Computed values

When a Ga atom (bonded to 5 O at 1.83 to 2.09 Å) in InGaZnO₄ (amorphous) (defect-free, quenched sample 8) is calculated with HSE06 on r²SCAN geometries (remark: such values missed their lab check; a learned potential made the glass), the nuclear quadrupole coupling constant C_Q of ⁷¹Ga is -12.0 MHz.